Q: What does PBE0-D3(BJ)/SMD//B3LYP-D4 give for Ge-O bond cleavage of Ge(OH)F₂-OSiH₃ (model of SiGe oxide) by H₂O₂ in water, O-O bond of the H₂O₂ preserved (associative pathway, 3 additional explicit waters, etchant concentration 1 mol/L) (remark: this method missed its lab check)?
A: The ΔG(INT4) vs. separated reactants (adduct, 25 °C) is 25.1 kJ mol⁻¹, the Gibbs free energy at 25 °C of the fifth transition structure (breaking Ge–O bond) referenced to the infinitely separated reactants is 37.0 kJ mol⁻¹ and the ΔGPC relative to isolated reactants (T = 25 °C) is 18.7 kJ mol⁻¹.

Q: What does LAK on r2SCAN geometries give for an O atom (bonded to 3 In and 1 Ga; 2.69 Å from the defect) at an O vacancy holding two H (charge +2; as one H on metal and a hydroxyl; the missing O was bonded to 3 In and 1 Ga; nearest metals In at 2.1 Å, Ga at 2.2 Å, In at 2.2 Å, In at 2.5 Å and In at 3.4 Å) in amorphous In-Ga oxide (In:Ga = 3:1) (remark: such values missed their lab check; a learned potential made the glass)?
A: The ¹⁷O quadrupolar coupling constant C_Q is 1.71 MHz.

Q: What does binary-encounter-Bethe (BEB) theory on G0W0 levels//ωB97X-D3(BJ) give for gaseous TiCl3(NCO) (name: trichloro(isocyanato)titanium) (remark: not checked against measurements)?
A: The electron collisional ionisation rate coefficient in a Maxwellian plasma with kT_e = 2 eV is 2.4e-16 m³/s, the electron collisional ionisation rate coefficient in a Maxwellian plasma with kT_e = 3 eV is 2.5e-15 m³/s, the electron collisional ionisation rate coefficient in a Maxwellian plasma with kT_e = 5 eV is 2e-14 m³/s and the electron collisional ionisation rate coefficient in a Maxwellian plasma with kT_e = 10 eV is 1.1e-13 m³/s.

Task: estimate the LAK on r2SCAN geometries result for an O atom (neighbours Zn at 1.93 Å (which has 5 O), Ga at 1.94 Å (3 O), Zn at 2.10 Å (4 O), Zn at 2.10 Å (4 O); 3.27 Å from the defect) at an O vacancy (charge 0; the missing O was bonded to 2 Ga and 2 Zn; nearest metals Zn at 1.5 Å, Ga at 1.5 Å, Zn at 2.3 Å, Ga at 2.3 Å and Ga at 3.5 Å) in a-InGaZnO (In:Ga:Zn = 1:3:2) (remark: such values missed their lab check; a learned potential made the glass).
Answer: ¹⁷O quadrupolar coupling constant C_Q 2.73 MHz and quadrupolar asymmetry 0.65

Task: estimate the LAK with a full core hole on r2SCAN geometries result for an O atom (of a hydroxyl; neighbours In at 2.21 Å (which has 6 O), In at 2.23 Å (6 O), In at 2.29 Å (6 O); H at 0.972 Å; 0.97 Å from the defect) at interstitial H (charge +1; as a hydroxyl; nearest metals In at 2.6 Å, In at 2.6 Å, In at 2.6 Å, Ga at 2.7 Å and In at 2.8 Å) in amorphous In-Ga-Zn oxide (In:Ga:Zn = 3:1:1) (remark: such values missed their lab check; a learned potential made the glass; includes a lasting rearrangement of the glass).
Answer: shift in the O K-edge absorption threshold with respect to the same atom without the defect 1.91 eV and defect-induced shift of the same atom's O K-edge absorption centroid 0.58 eV

Q: What does HSE06-D3(BJ)//r2SCAN+rVV10 give for the reaction O-H* + MnCp2 → O-Mn(C5H5)* + CpH (first ligand exchange) on hydroxylated α-Al2O3(0001), with 15.3 bridging OH per nm² (1.37 nm² cell) (remark: not checked against measurements)?
A: The binding energy before reaction (negative if bound) is -0.63 eV, the reaction energy from separated reactants to separated products is 0.09 eV, the reaction energy at the most stable site found, from separated reactants to separated products is -0.96 eV, the ΔE_rxn from the separated reactants to the adsorbed products, prior to desorption is -0.62 eV and the desorption energy E_des (gaseous product) is 0.72 eV.

Task: estimate the PBEsol result for Ti substituting for Si at the coincidence interface of tetragonal MoSi2(110) with Ti-terminated TiN(111) (one impurity atom per 0.71 nm², near-coincidence match of 4:9 surface cells, in-plane rotation 0.1°, misfit accommodated by straining TiN 0.9% and 0.6%) (remark: not checked against measurements; an idealized interface, with no sites tried inside the TiN).
Answer: energy of the solute at its most stable segregation site minus that on a substitutional site in bulk MoSi₂ -0.67 eV

Q: What does rev-vdW-DF2 give for Al(CH₃)₂ adsorbed on RuAl(110) exposing both Al and Ru atoms (remark: some starts fell apart, so it may be short-lived)?
A: The adsorbate net charge from Bader charge analysis is 0.72 e, the Δφ on adsorption at 1.01 nm² per adsorbate is -0.34 eV and the wavenumber of the stiffest harmonic adsorbate mode is 3029 cm⁻¹.

Q: What does transition-state theory on rev-vdW-DF2//r2SCAN+rVV10 give for the reaction SiH2Br2(g) → SiH2Br* + Br* (dissociative adsorption; the two halves go to the two atoms of one dimer) at whichever two nearby dimer atoms give the lowest path (bare Si and bare Si) on 2×1 reconstruction of the clean Si(001) surface (2.36 nm² slab cell) (remark: r2SCAN+rVV10 missed its lab check on barriers)?
A: The log₁₀ of the first-order rate constant for reaction from the adsorbed state, in s⁻¹, at 400 °C is 11.0 and the log₁₀ of the first-order rate constant for reaction from the adsorbed state, in s⁻¹, at 600 °C is 11.3.

Task: estimate the r2SCAN on HSE06 geometries result for P on Si's site next to Y on Hf's site in HfSiO4 [I41/amd] (charge +1, spin 1/2, about Cs symmetry, nucleus: O with 1 Si at 1.60 Å and 2 Hf at 2.13 to 2.29 Å, 2.67 Å from the atom with the most spin, mean of 2 alike) (remark: the sign means little, as η is near 1).
Answer: CQ(¹⁷O) 1.87 MHz

Task: estimate the HSE06 ΔSCF on r2SCAN+rVV10 geometries result for a Si atom (bonded to 4 Cl, and to O of the surface) of intact adsorbed SiCl4 on AlN(0001) with OH (θ = 3/4) and H₂O (θ = 1/4) coadsorbed on separate top-layer Al atoms (coverage 1.00 × 10¹⁴ cm⁻²) (remark: its lab check passed, but had no case like this; the slab has an unscreened polarization field; the surface is metastable, as it has a lower form; partly dissociated, with a bond stretched by over 18%; the slab's own field lowers the top's lines by roughly 0.55 eV against the substrate's; a bond of the surface opens).
Answer: Si 2p3/2 BE (vs. E_vac of the adsorbate-free surface, one-point calibration to experiment) 108.09 eV

Q: What does r2SCAN give for an In atom (bonded to 6 O; 3.18 Å from the defect) at an O vacancy (charge 0; the missing O was bonded to 3 In; nearest metals In at 2.3 Å, In at 2.3 Å, In at 2.4 Å, In at 2.8 Å and In at 3.2 Å) in amorphous In-Zn-O with In:Zn = 5:1 (remark: not checked against measurements; a learned potential made the glass; with the core hole its sign may differ)?
A: The In 1s binding energy shift in the initial-state approximation, relative to the In mean in the pristine film is -0.21 eV and the In 1s BE shift (initial state only, same atom, defective minus pristine) is 0.08 eV.

Q: What does HSE06 on r2SCAN geometries give for an H atom (of a hydroxyl; nearest O at 0.979 and 1.99 Å; its O has Ga at 1.89 Å (which has 4 O), Ga at 2.14 Å (5 O)) at interstitial H (charge +1; as a hydroxyl; nearest metals Ga at 2.3 Å, Ga at 2.6 Å, Ga at 2.7 Å, Ga at 3.1 Å and Ga at 3.3 Å) in amorphous Ga-Zn-O with Ga:Zn = 2:1 (remark: such values missed their lab check, which had only other elements; a learned potential made the glass; includes a lasting rearrangement of the glass)?
A: The ²H quadrupole coupling constant C_Q is 0.257 MHz and the quadrupolar asymmetry is 0.09.

Task: estimate the HSE06 result for substitutional C on an O site with added H near the amorphous Al₂O₃/amorphous InGaZnO₄ interface (0.1 Å into the a-InGaZnO₄ from interface 2) (remark: one site in one model; its depth differs with its charge).
Answer: M_tot (spin) for charge state +4 1 Bohr magnetons and Hirshfeld spin population of the most spin-polarized atom, C, charge state +4 0.32 Bohr magnetons

Task: estimate the PBE0-D3(BJ)/SMD//B3LYP-D4 result for the aqueous cleavage of the Si-N bond of SiF3-N(SiH3)2 (a cluster model of silicon nitride) by H3PO4 (no further explicit waters, etchant at 1 mol/L, associative path) (remark: this method missed its lab check).
Answer: ΔGPC relative to isolated reactants (T = 25 °C) -1.2 kJ mol⁻¹

Task: estimate the HSE06 result for He hopping between interstitial positions in CuAu-I ordered InGaAs₂ [P4̄m2] (an ordered alloy, path: the lowest for long-range travel within one plane, charge 0) (remark: a rival form or path lies close; not checked against measurements).
Answer: activation volume for migration (positive when the barrier increases with pressure) 2.2 Å3, dE_m/dε for in-plane biaxial strain, (001) plane (ε > 0 in tension) -11 meV/%, (∂Em/∂ε)_min over orientations, uniaxial stress along [100] in the tetragonal setting, tension positive -21 meV/% and maximum strain derivative of the migration barrier over orientations, for tensile strain under uniaxial stress along [100] of the tetragonal cell 10 meV/%

Q: What does r2SCAN+rVV10 with HSE06 band edges give for a Sn-for-S substitution (Sn_S) in stibnite antimony(III) sulfide (substituting at Wyckoff site 4c with 3 Sb around it at a mean 2.75 Å, best-case growth environment for doping, Sn at -0.51 eV and S at -0.53 eV versus their elemental reservoirs) (remark: an unsure finite-size correction; not checked against measurements)?
A: The defect formation energy of the +6 charge state for EF at the valence band edge is -2.23 eV.

Task: estimate the LAK on r2SCAN geometries result for Zn₂SnO₄ (P₄₁₂₂) with 3.12% of the Zn atoms replaced by Si (7.7×10²⁰ cm⁻³) (uncharged dopants in a regular array, each next to 4 oxygen atoms, r2SCAN lattice as before doping, point symmetry 2 at the dopant, SOC ignored) (remark: the same calculation in HSE06 missed its lab check; another form is close in energy, and other methods may prefer it).
Answer: m_opt,∥c (undoped host, RBA, matched electron concentration) 0.460 m_e and Drude effective mass transverse to the c axis of the dopant-free host with the same number of electrons in rigid bands 0.470 m_e

Q: What does r2SCAN+rVV10 give for one O2 molecule on free-standing monolayer h-BN with a four-atom hole (one N and its three neighbours) whose 6 rim atoms each carry one H (at the transition state for passing through)?
A: The d(COM–sheet mid-plane) is 0.04 Å, the lateral distance of the center of mass from the defect center is 0.15 Å, the acute angle between the molecular axis and the normal to the sheet is 26 °, the net Bader charge on the molecule is -0.11 e, the shortest O(molecule)–H(sheet) distance is 1.87 Å and the oxygen-oxygen bond length in the molecule is 1.233 Å.

Q: What does rev-vdW-DF2 give for AlH(CH₃)₂ on Al/Sc-terminated Al₃Sc(111) in the presence of preadsorbed bromine (8.6 × 10¹⁴ atoms/cm²) (simulation cell of 1.16 nm² in the surface plane)?
A: The shortest H–Sc bond length between adsorbate and surface is 1.98 Å, the Al-C bond length of the adsorbed species is 1.96 Å and the Al-H bond length of the adsorbed species is 1.79 Å.

Task: estimate the r2SCAN-D4/SMD//B3LYP-D4 result for Al-P bond breaking by HF(aq) in AlP modeled as an AlCl₂(H₂O)-PH₂ cluster (pathway with the entering group first bound to the metal, at 1 M etchant with 3 more explicit waters) (remark: this method missed its lab check; the change with temperature is unreliable; the metal has fewer neighbors than in many solids, so may react far more easily than its film; the metal may hold too few waters; ωB97M-V's barriers on metals are below measured ones).
Answer: decadic logarithm of the Eyring–Polanyi rate per bond in s⁻¹ at 80 °C with etchant at 1 mol dm⁻³ 4.4

Task: estimate the HSE06 result for F on O's site next to Sc on Hf's site in HfZrO4 [Pc] (polar orthorhombic phase, Hf and Zr in alternate (001) planes, charge -1, spin 1/2, on the O site with 2 Hf and 1 Zr at a mean 2.11 Å, about C1 symmetry, nucleus: Zr with 7 O at 2.02 to 2.30 Å, 3.52 Å from the atom with the most spin) (remark: hardly checked against measurements for such a metal; much of the isotropic part may be the PAW potential's error; the isotropic part is numerically unsure by about 3 MHz; the orbital term is left out, and may be large; the isotropic part lacks core polarization).
Answer: smallest-magnitude principal value of the ⁹¹Zr hyperfine tensor -6.82 MHz, zirconium-91 principal hyperfine coupling (intermediate in magnitude) -8.03 MHz and A(⁹¹Zr) principal value (largest in magnitude) -8.84 MHz

Q: What does PBEsol on HSE06 geometries give for a Ti-for-Zr substitution paired with an O vacancy (Ti_Zr–V_O) in monoclinic zirconium oxide [P2₁/c] (charge 0, spin 1, on the O site with 3 Zr at a mean 2.09 Å, about C1 symmetry, nucleus: Zr with 6 O at 2.03 to 2.26 Å, 3.39 Å from the atom with the most spin) (remark: hardly checked against measurements for such a metal; the isotropic part lacks core polarization)?
A: The ⁹¹Zr anisotropic hyperfine coupling constant b (A∥ = a + 2b) is -4.62 MHz.

Q: What does harmonic transition-state theory on r2SCAN+rVV10//rev-vdW-DF2 give for the reaction cyclo[C(O)CCHCH2CHCCH2CH2]* → CCHCH2CHCCH2CH2CO* on Pt(111) (remark: the same calculation in rev-vdW-DF2 missed its lab check on barriers)?
A: The log10 of the rate constant of the forward reaction in s⁻¹ at 200 °C is 3.8, the log10 of the rate constant of the forward reaction in s⁻¹ at 300 °C is 5.5, the log10 of the rate constant of the forward reaction in s⁻¹ at 400 °C is 6.7 and the log10(k_−1/s⁻¹), reverse step, T = 300 °C is -2.4.

Q: What does RPBE on rescaled r2SCAN geometries give for F at an interstitial site (Fᵢ) in TiTaN₂ [I4₁/amd] (alternative local-minimum site for F (2 Ti, 1 Ta, 4 N neighbours, host N displaced off lattice), 0.78 Å from the nearest ideal N position) (remark: not checked against measurements; the real crystal is probably full of vacancies, unlike this ideal one)?
A: The relative site energy vs. the most stable r2SCAN site, F next to 1 Ti and 2 Ta and 4 N, with host N displaced off the lattice sites, ZPE not included is -0.02 eV.

Task: estimate the harmonic transition-state theory on r2SCAN+rVV10//rev-vdW-DF2 result for the reaction CH3OH* → CH2OH* + H* on Ir(211) precovered with 1.6 acac per nm² (1.82 nm² cell, acac: acetylacetonate) (remark: the same calculation in rev-vdW-DF2 missed its lab check on clean surfaces' barriers; the layer has a lower arrangement that the search missed; the layer rearranges into a higher form than its reference, and a lower one may exist; the search may have missed a lower arrangement of the layer; any barrier to entering the layer is left out).
Answer: log10(reaction probability per collision from the gas) at 300 °C, site blocking by the layer ignored 0.0

Task: estimate the ωB97M-V//r2SCAN+rVV10 result for the reaction Al* + 3 F* + 2 H2O(g) → Al vacancy + AlF(OH)2(g) + 2 HF(g) at a top Al atom (originally bonded to 6 F) on six-coordinate site of α-AlF₃(011̄2) (lateral cell area of 1.92 nm²) (remark: r2SCAN+rVV10 missed its lab check on which materials etch).
Answer: overall reaction energy per removed atom 6.43 eV

Task: estimate the HSE06-D3(BJ)//r2SCAN+rVV10 result for the reaction O-H* + SiI4 → O-SiI3* + HI (first ligand exchange) on α-cristobalite SiO₂(101) with a single-silanol density of 4.9 nm⁻² (periodic cell with a 1.63 nm² cross section).
Answer: computed E_LUMO − E_HOMO of the thin slab before the step (surface states counted) 7.75 eV, ε_HOMO of the starting slab relative to the vacuum level -9.20 eV, vacuum-aligned lowest empty level of the slab before the surface reaction -1.44 eV, computed HOMO–LUMO gap of the thin slab at the TS (including surface states) 2.84 eV, computed band gap of the thin slab after the reaction step (surface states included, any gas-phase product removed) 4.71 eV and highest occupied level of the slab relative to the vacuum level after the reaction and removal of any gaseous product -7.34 eV

Task: estimate the r2SCAN result for a Zn atom (neighbours O at 1.89, 2.00 and 2.07 Å; H at 1.56 Å; nearest metal Zn at 2.71 Å; 1.56 Å from the defect) at an O vacancy holding one H (charge -1; as H on metal; the missing O was bonded to 2 In and 1 Zn; nearest metals In at 1.8 Å, In at 1.9 Å, Zn at 2.2 Å, Ga at 3.3 Å and Zn at 3.5 Å) in a-InGaZnO₄ obtained at a quenching rate of 3 K ps⁻¹ (remark: such values missed their lab check; a learned potential made the glass; it may ionize in a larger cell; metals trap two of the electrons, and in HSE06 such forms are almost never as stable as charge +1; the sign means little, as η is near 1).
Answer: ⁶⁷Zn quadrupolar coupling constant C_Q -19.7 MHz and quadrupolar asymmetry 0.92

Q: What does PBEsol ΔSCF on r2SCAN+rVV10 geometries give for a surface Hf atom (bonded to 6 O, and to N of the adsorbate; 1.5 Å below the adsorbate-free surface's top heavy atom; one of 2 alike) beside intact adsorbed Mo(NtBu)2(NMe2)2 on hydroxylated m-HfO₂(1̄11) slab with 2.3 singly coordinated and 2.3 bridge-bonded OH groups per nm² of surface (coverage 0.57 × 10¹⁴ cm⁻²) (remark: its lab check passed, but had no case like this; less sure for a transition metal in a compound)?
A: The hafnium 4f7/2 core-electron binding energy shift (ΔCEBE) from the same level in the substrate is -0.07 eV.

Task: estimate the r2SCAN result for a Ga atom (bonded to 4 O; 3.05 Å from the defect) at interstitial H (charge -1; as H on metal; nearest metals Ga at 1.6 Å, Zn at 2.0 Å, Ga at 3.1 Å, Zn at 3.1 Å and Zn at 3.2 Å) in amorphous Ga-Zn oxide (Ga:Zn = 5:1) (remark: such values missed their lab check; a learned potential made the glass; usually not the lowest form at this charge; includes a lasting rearrangement of the glass).
Answer: ⁷¹Ga quadrupolar coupling constant C_Q -10.3 MHz and quadrupolar asymmetry 0.07

Task: estimate the HSE06 on r2SCAN geometries result for a Zn atom (bonded to 4 O at 1.94 to 2.08 Å) (the lower in coupling of 2 such) in a-InGaZnO (In:Ga:Zn = 1:2:1) (quenched sample no. 7, free of defects) (remark: such values missed their lab check; a learned potential made the glass).
Answer: ⁶⁷Zn quadrupolar coupling constant C_Q 15.3 MHz